Computed values

compound & space group & functional & remark & result \\
\hline
tetragonal GaZnN$_2$ & P-4m2 & rVV10 & - & DOS within ~0.4 eV of E$_F$ 0.514 states/eV per atom \\
cubic SnTi$_3$ & Pm-3m & HSE06 & - & DOS within ~0.4 eV of E$_F$ 0.899 states/eV per atom \\
tetragonal Ag$_2$Ir$_4$Cd$_5$Mg & I4/mmm & revTPSS & - & DOS within ~0.4 eV of E$_F$ 0.541 states/eV per atom \\
trigonal FeHfS$_2$ & P-31m & rSCAN & not the ground state & DOS within ~0.4 eV of E$_F$ 0.623 states/eV per atom; spin polarisation near the Fermi level -29.63 %; largest on-site spin moment 2.964 μ_B \\
CGe12Si3 & P3m1 & PBEsol & - & DOS within ~0.4 eV of E$_F$ 0.085 states/eV per atom \\
monoclinic Ga$_2$ZnTi & C2/m & r²SCAN & - & DOS within ~0.4 eV of E$_F$ 0.283 states/eV per atom \\
tetragonal Ru$_6$Nb$_4$YLa & I4/mmm & PBEsol & - & DOS within ~0.4 eV of E$_F$ 0.748 states/eV per atom; G$_H$ 61.02 GPa; isotropic Young's modulus in the Voigt–Reuss–Hill (VRH) scheme 163.4 GPa; highest Gamma-point phonon wavenumber of the calculated cell 245.1 cm⁻¹; formation energy referenced to the P4/mmm phases of YNb$_2$Ru$_3$ and LaNb$_2$Ru$_3$ 16.31 meV atom⁻¹; ν$_{VRH}$ 0.339 \\
trigonal Pt$_3$SnZrSe$_{10}$ & P3m1 & HSE06+D3(BJ) & - & DOS within ~0.4 eV of E$_F$ 0.091 states/eV per atom; G$_H$ 36.72 GPa; isotropic Young's modulus in the Voigt–Reuss–Hill (VRH) scheme 91.34 GPa; elastic constant C$_{11}$ 172.3 GPa; elastic constant C$_{12}$ 51.44 GPa; elastic constant C$_{13}$ 31.18 GPa \\
tetragonal Ni$_3$Sb & I4/mmm & vdW-DF3-opt2 & - & DOS within ~0.4 eV of E$_F$ 0.859 states/eV per atom \\
monoclinic Ti$_4$TaHf & C2/m & PBEsol & - & DOS within ~0.4 eV of E$_F$ 1.192 states/eV per atom; highest Gamma-point phonon wavenumber of the calculated cell 269.0 cm⁻¹ \\
monoclinic Zr$_2$Hf$_2$Se$_3$S$_2$Te$_3$ & Pm & r2SCAN+D3(BJ)-ATM & - & DOS within ~0.4 eV of E$_F$ 0.146 states/eV per atom \\
cubic Si$_3$P$_4$ & Fd-3m & WC & doubtful & DOS within ~0.4 eV of E$_F$ 0.383 states/eV per atom \\
PdPtAg2 & F222 & r²SCAN & - & DOS within ~0.4 eV of E$_F$ 0.666 states/eV per atom; highest Gamma-point phonon wavenumber of the calculated cell 195.9 cm⁻¹; formation energy referenced to the I41/amd phases of PdAg and PtAg 0.193 meV atom⁻¹ \\
monoclinic PdTeSe$_4$ & P2/m & r²SCAN & - & DOS within ~0.4 eV of E$_F$ 0.387 states/eV per atom; highest Gamma-point phonon wavenumber of the calculated cell 225.3 cm⁻¹ \\
monoclinic Hf$_2$ScLuGe$_8$ & Cm & BEEF-vdW & - & DOS within ~0.4 eV of E$_F$ 0.315 states/eV per atom; formation energy referenced to the Amm2 phases of ScHfGe$_4$ and LuHfGe$_4$ 3.476 meV atom⁻¹ \\
tetragonal GaMoSb & I4mm & LDA & - & DOS within ~0.4 eV of E$_F$ 0.273 states/eV per atom \\